First-principles data

| Crystal | Symmetry | Functional | Result |
|---|---|---|---|
| triclinic Pb₅Ti₅O₁₄ | P1 | r2SCAN+U | minimum Ti–O interatomic distance 1.73 Å; minimum Pb–O interatomic distance 2.43 Å |
| RbTl2CeCl6 | P21/c | r2SCAN+U | minimum Ce–Cl interatomic distance 2.77 Å; minimum Tl–Cl interatomic distance 3.13 Å; minimum Rb–Cl interatomic distance 3.21 Å |
| monoclinic Mn₂Pd₃Zn | P2/m | r2SCAN | minimum Pd–Zn interatomic distance 2.64 Å; minimum Mn–Pd interatomic distance 2.68 Å |
| HfMnP | P-62m | r2SCAN | minimum Mn–P interatomic distance 2.39 Å; minimum Hf–P interatomic distance 2.65 Å |